* SnSi2Ge3 [Imm2]: DFT-PBEsol lowest optical phonon at the zone centre (negative if imaginary) 60.96 cm⁻¹